Calculated properties

- VN (space group P-6m2, no. 187), vacancy-assisted Si migration, occupying the V lattice site, associated with a missing V atom: RPBE on r2SCAN geometries (remark: not checked against measurements; a structure wasn't relaxed in its final electronic state) Eb(solute–vacancy), with Eb > 0 for attraction 0.80 eV
- Ti3SiC2 (space group P63/mmc, no. 194), vacancy-assisted Pt migration, occupying the Si lattice site, associated with a missing Si atom: r²SCAN (remark: not checked against measurements) Eb(solute–vacancy), with Eb > 0 for attraction 0.04 eV
- WC (space group P-6m2, no. 187), vacancy-assisted vanadium migration, occupying the W lattice site, associated with a missing W atom: RPBE on r2SCAN geometries (remark: not checked against measurements) Eb(solute–vacancy), with Eb > 0 for attraction 0.16 eV
- ZrSi2 (space group Cmcm), Fe migration by the vacancy mechanism, on Zr's site, paired with a vacancy of Zr, axes c < a < b: optB86b-vdW on r2SCAN geometries (remark: not checked against measurements; may not be converged with the cell's size) Eb(solute–vacancy), with Eb > 0 for attraction 0.66 eV
- RhAl (space group Pm-3m, no. 221), vacancy-assisted Mg migration, occupying the Al lattice site, associated with a missing Al atom: r²SCAN (remark: not checked against measurements) Eb(solute–vacancy), with Eb > 0 for attraction -0.09 eV
- Ti2AlC (space group P63/mmc, no. 194), vacancy-assisted Na migration, occupying the Al lattice site, associated with a missing Al atom: r²SCAN (remark: not checked against measurements; a structure wasn't relaxed in its final electronic state) Eb(solute–vacancy), with Eb > 0 for attraction 0.10 eV
- ZrC (space group Fm-3m, no. 225), vacancy-assisted Bi migration, occupying the Zr lattice site, associated with a missing Zr atom: optB86b-vdW on r2SCAN geometries (remark: not checked against measurements) Eb(solute–vacancy), with Eb > 0 for attraction 3.36 eV
- Mo3Al (space group Pm-3n, no. 223), vacancy-assisted Si migration, begun from Si on an Mo site and an Mo vacancy, lowest pair configuration with Si relocated to an Al site: RPBE on r2SCAN geometries (remark: not checked against measurements; the host rearranges differently round the pair and the lone vacancy) Eb(solute–vacancy), with Eb > 0 for attraction 1.21 eV
- Ru2Al3 (space group I4/mmm), Cu migration by the vacancy mechanism, on Al's site, paired with a vacancy of Al: r²SCAN (remark: not checked against measurements) Eb(solute–vacancy), with Eb > 0 for attraction 0.00 eV
- Ni2Al3 (space group P-3m1, no. 164), vacancy-assisted vanadium migration, occupying the Al lattice site, associated with a missing Al atom: optB86b-vdW on r2SCAN geometries (remark: not checked against measurements) Eb(solute–vacancy), with Eb > 0 for attraction 0.14 eV
- AuAl2 (space group Fm-3m), La migration by the vacancy mechanism, on Al's site, paired with a vacancy of Al: RPBE on r2SCAN geometries (remark: not checked against measurements) Eb(solute–vacancy), with Eb > 0 for attraction 1.66 eV
- RuSi (space group Pm-3m, no. 221), vacancy-assisted Ag migration, occupying the Ru lattice site, associated with a missing Ru atom: r²SCAN (remark: not checked against measurements; may not be converged with the cell's size) Eb(solute–vacancy), with Eb > 0 for attraction 0.36 eV
- RhSi (space group Pnma, no. 62), vacancy-assisted Na migration, replacing silicon, paired with a silicon vacancy, b the shortest and c the longest axis: r²SCAN (remark: not checked against measurements; the host rearranges differently round the pair and the lone vacancy) Eb(solute–vacancy), with Eb > 0 for attraction 0.56 eV